When a (100) slab of Pb₃S₂Se (Immm, no. 71) (8.4 Å thick film) is calculated with DFT (LDA), the calculated minimum vertical band gap is 1.285 eV. When Y₂Ir₆AlB₃ (P6̄m2, no. 187) is calculated with DFT (r2SCAN), the density of electronic states g(E) within roughly 0.4 eV on either side of the Fermi level is 0.365 states/eV per atom, the Voigt–Reuss–Hill shear modulus is 44.90 GPa, the polycrystalline Young's modulus (Hill) is 126.6 GPa, the mixing energy relative to YIr₃B₂ and YIr₃Al₂ in the P6/mmm structure is 53.86 meV atom⁻¹ and the Poisson's ratio (Hill) is 0.410. When FeCo₂Ge₂ (Pmma, no. 51) is calculated with PBEsol+DMFT, the largest persistent d-electron local moment in the paramagnet is 2.067 μ_B and the largest instantaneous d-shell moment m_inst is 2.443 μ_B. We ran DFT (LDA) on the (001) surface of Mg2BN2Br (C2/c) (12.2 Å film) and found that its electron affinity (EA) is 3.0 eV. When Sc₃In₂Al₃N₈ (R3m, no. 160) is calculated with DFT (r2SCAN), the ΔHf is -1.2 eV/atom. When Hg_In in wolframite InNbO₄ (1 of 4 replaced) is calculated with hybrid DFT (HSE06), the calculated maximum bandgap in the neighbourhood of the Fermi energy is 3.150 eV, the calculated gap between the highest occupied and lowest unoccupied levels is 0.370 eV, the net spin magnetic moment per cell is 1 μ_B and the maximum spin magnetic moment on a single atom is 0.206 μ_B. We ran DFT (r2SCAN) on Ba₃Ga₂Ge₂ (Immm, no. 71) and found that its a-axis length is 4.331 angstrom, its b-axis lattice constant is 5.089 angstrom and its cell length c is 19.83 angstrom. When Ir substituting for Pt in L10 CoPt (P4/mmm) (25% Ir) is calculated with TM, the density of electronic states g(E) within roughly 0.4 eV on either side of the Fermi level is 1.122 states/eV per atom, the electron spin polarization in an energy window around EF is -31.82 %, the net spin magnetic moment per cell is 9 μ_B and the maximum spin magnetic moment on a single atom is 1.854 μ_B.